An O atom (bonded to 1 In, 1 Ga and 1 Zn; 3.48 Å from the defect) at an O vacancy (charge 0; the missing O was bonded to 1 In, 1 Ga and 2 Zn; nearest metals Zn at 1.6 Å, Zn at 1.7 Å, In at 2.2 Å, Ga at 2.4 Å and Zn at 2.8 Å) in amorphous indium gallium zinc oxide with an atomic ratio of In:Ga:Zn = 1:3:6 was studied in HSE06 on r2SCAN geometries (remark: such values missed their lab check; a learned potential made the glass), where its quadrupole coupling C_Q of ¹⁷O equals 3.45 MHz.
Within r2SCAN on HSE06 geometries, Be substituting for Al neighboring Zr substituting for Al (BeAl–ZrAl) in AlN (charge +1, spin 1/2, about C1 symmetry, nucleus: Zr with 5 N at 2.02 to 2.90 Å, part of the defect, 3.79 Å from the atom with the most spin) (remark: the isotropic part is numerically unsure by about 3 MHz; the isotropic part lacks core polarization; in a test radical the isotropic part was over 25% off the all-electron value) is found to have an isotropic ⁹¹Zr hyperfine coupling a of 0.31 MHz.
The band of the symmetric C-H stretch of CH3 bonded to N (one mode per cell) at the reacting site after the step O-H* + (O)2Hf(NEtMe)2* → (O)3Hf(NEtMe)* + HNEtMe (earlier: Hf(NEtMe)4 binds at O-H and loses NEtMe as HNEtMe, then the grafted group loses NEtMe as HNEtMe to another O-H) on OH-terminated amorphous SiO₂ (4.1 OH nm⁻²) (1.5 nm² cell) was studied in DFT-PBEsol (remark: not checked against measurements; one small patch, and a learned potential made the glass; the product may have lower forms), where its infrared intensity (per cell, field normal to the surface) equals 40 km/mol.
The reaction Si-CH3 + HBr → Si-Br + CH4 of one molecule with one Si-CH3 bond in porous organosilicate glass (SiCOH) with two methyl groups to three Si (modelled as Si27C18O45H54) (at one 1.84 Å bond picked for a low product, with the attacked Si bonded to 3 O and 1 C, and the leaving C to 3 H and 1 Si at angles of 110°, 111° and 111° to the bond) was studied in r2SCAN+rVV10 (remark: the glass is a bond-switching model), where its theoretical gap of the cell at Γ (before the molecule comes) equals 6.24 eV, its theoretical gap of the cell at Γ (with the molecule beside it, before it reacts) equals 6.16 eV, its theoretical gap of the cell at Γ (at the transition state) equals 3.12 eV and its theoretical gap of the cell at Γ (in the product) equals 6.03 eV.
An O atom (bonded to 4 In; to 3 In without the defect; 3.18 Å from the defect) at an O vacancy (charge 0; the missing O was bonded to 2 In and 1 Ga; nearest metals Ga at 1.5 Å, In at 1.6 Å, In at 2.3 Å, In at 3.2 Å and In at 3.5 Å) in amorphous indium gallium zinc oxide with an atomic ratio of In:Ga:Zn = 10:1:1 was studied in DFT-r2SCAN (remark: such values missed their lab check; a learned potential made the glass), where its quadrupole coupling C_Q of ¹⁷O equals 2.18 MHz and its field-gradient asymmetry η equals 0.46.
gaseous In(iPr)2 (name: diisopropylindium) was studied in binary-encounter-Bethe (BEB) theory on G0W0 levels//ωB97X-D3(BJ) (remark: not checked against measurements), where its electron energy at the peak of the ionization cross section equals 70 eV.
Within DFT-PBEsol, sulfur diffusion in bulk face-centered cubic iridium (remark: the same calculation in r2SCAN missed its lab check) is found to have an energy of the substitutional S above the most stable state of S there of 0.00 eV and an energy of the pair of substitutional S and a vacancy on Ir sites above the most stable state of S there of 1.05 eV.
an interstitial N2 molecule in amorphous In-Zn oxide (In:Zn = 2:1) (mean over sites beside voids) was studied in DD-PBE0 + transition-state theory with r2SCAN prefactors (remark: a learned potential made the glass; not checked against measurements; a lower hop is often missed; one hop doesn't show how mobile it is), where its log10 of the lowest-barrier hop's rate per second (charge 0, N2 moves to another place, at 100 °C) equals -5.2, its log10 of the lowest-barrier hop's rate per second (charge 0, N2 moves to another place, at 250 °C) equals -0.2 and its log10 of the lowest-barrier hop's rate per second (charge 0, N2 moves to another place, at 400 °C) equals 2.6.
Within LAK on r2SCAN geometries, an O atom (bonded to 2 In and 2 Zn at 1.98 to 2.35 Å) in amorphous indium gallium zinc oxide with an atomic ratio of In:Ga:Zn = 2:1:3 (defect-free, quenched sample 7) (remark: such values missed their lab check; a learned potential made the glass) is found to have a quadrupole coupling C_Q of ¹⁷O of 2.11 MHz.
Cl migration by the interstitial mechanism in Ti2N (P42/mnm) (at rest Cl takes a site of N and pushes that atom out) was studied in DFT-r2SCAN (remark: not checked against measurements; the lowest interstitial has a host atom off its site, which may take a high barrier to reach; in the undisturbed crystal it would dissolve less, bind to vacancies more strongly and perhaps move faster; reaching this path from the most stable site may cost more), where its migration barrier for diffusion along [001] (without zero-point energy) equals 0.27 eV and its migration barrier for diffusion along [001] (with zero-point energy) equals 0.25 eV.
Sb/Re(0001) (single adatom) was studied in transition-state theory on PBEsol with r2SCAN+rVV10's prefactor (remark: the same calculation in r2SCAN+rVV10 missed its lab check on barriers; only a scale, as the barrier is under 3 kT), where its rate per path of hopping in the easiest direction (250 °C) equals 9.7e+10 s⁻¹ and its rate per path of hopping in the easiest direction (400 °C) equals 1.7e+11 s⁻¹.
Within DFT-r2SCAN, polar orthorhombic (Pca21) HfO₂ with Mg on 6.25% of the cation sites and Mo on 6.25% of the cation sites (stress-free, one quasi-random Hf28Mg2Mo2O64 cell) is found to have a mean static permittivity (at fixed strain) of 23.7, a static permittivity along the long axis a (at fixed strain) of 20.2, a static permittivity along b (at fixed strain) of 25.7 and a static permittivity along the polar axis c (at fixed strain) of 25.3.